Calculated properties

## orthorhombic ordered Si0.5Ge0.5 (space group Pmma)
DFT (r2SCAN) results
lowest zone-center optical phonon frequency (negative if imaginary): 107.8 cm-1

## trigonal Cu3Al (space group P-3m1), P = 2 GPa
DFT (LDA) results
near-Fermi-level density of states (DOS, window half-width ≈ 0.2 eV): 0.265 states/eV per atom
Fermi-surface average of vF: 8.193 10⁵ m/s

## monoclinic In2Hf2O7 (space group C2/m)
MACE-MPA-0+D3(BJ) (machine-learned potential) results
enthalpy of formation: -2.70 eV per atom

## tetragonal RuCo2Ni2Si10 (space group I4mm), -2.25% equibiaxial strain in (001), other strain components zero
DFT-PBEsol results
mean NN distance: 2.275 Å
distance from nickel to the closest atom in its first coordination shell: 2.266 Å
distance from nickel to the furthest atom in its first coordination sphere: 2.313 Å

## hexagonal ReSTe (space group P63mc)
DFT (r2SCAN) results
theoretical energy band gap: 0.00 eV

## monoclinic ordered GdGa0.5Al0.5O3 (space group C2/m)
DFT-PBEsol results
mean first-shell distance at the Gd site: 2.296 Å

## rhombohedral ordered In0.25Ga0.25Al0.5P (space group R3m), -1% (0001) biaxial strain
DFT-PBEsol results
lowest zone-center optical phonon frequency (negative if imaginary): 50.61 cm-1

## hexagonal VN (vanadium(III) nitride) (space group P63mc)
DFT (r2SCAN) results
remark: doubtful: it includes the strain energy of another functional's geometry
energy relative to the P63/mmc phase: 305.3 meV atom⁻¹

## rhombohedral LaYN2 (space group R-3m)
WC results
relative energy vs. C2/m ordering: -11.81 meV atom⁻¹

## AlB2-type niobium diboride, P = 2.5 GPa
DFT-PBE results
volume change: -0.852 %

## tetragonal ordered Sn0.1Si0.4Ge0.5 (space group I-4), uniaxial [001] strain of +1%
PET-MAD-S 1.6 (machine-learned potential) results
V/N: 22.7 Å³ per atom

## hcp elemental magnesium (space group P63/mmc), -3.6% (11-20) biaxial strain
DFT-PBE results
lowest zone-center optical phonon frequency (negative if imaginary): 117.2 cm-1

## cubic KCdCl3 (potassium trichlorocadmate) (space group Pm-3m)
DFT-PBE results
V/N: 28.8 Å³ per atom

## cubic Sc3Tl (space group Pm-3m)
SevenNet-l3i5 (machine-learned potential) results
bulk modulus: 70 GPa

## GaBN2 (space group P3m1)
AM05 results
V/N: 8.6 Å³ per atom

## wurtzite boron monoarsenide (space group P63mc), -2% (0001) biaxial strain
DFT-PBE results
strain component in the direction normal to (0001): 0.288 %